DFT results

[r2SCAN] Li2CdSnS4 (Pc): calculated VBM–CBM gap = 2.64 eV [experiment: Li2CdSnS4 (Pmn21): optical gap 3.26 eV (diffuse-reflectance spectroscopy)]